Calculated properties

When Cd₄S₄HBr (space group #11) is calculated with r2SCAN+rVV10, the atomic volume is 24.6 Å³/atom.